Calculated properties

Ga on the N site (Ga(N)) in GaN (charge +2, spin 1, about C3v symmetry, nucleus: Ga with 4 N at 1.92 to 1.95 Å, 5.01 Å from the atom with the most spin, mean of 6 alike) was studied in HSE06 hybrid DFT (remark: the isotropic part lacks core polarization), where its isotropic ⁶⁹Ga hyperfine coupling a equals 13.6 MHz and its axial ⁶⁹Ga hyperfine coupling b (A∥ = a + 2b) equals 1.82 MHz.